Calculated properties

At the r2SCAN, calibrated level, Sn3RuMoO4 (R3m, rhombohedral) (element: Sn) shows an IS (119Sn) of 2.77 mm/s. At the r2SCAN+D3 level, BaS2 (I4/mcm) shows a crystal density of 4.09 g cm⁻³ and an E_hull (compound itself excluded from the hull) of 24 meV per atom. Experimentally, BaS2 (YbS2 type, C2/c) has a density of 3.84 g/cm³ (single crystal, X-ray density, X-ray diffraction).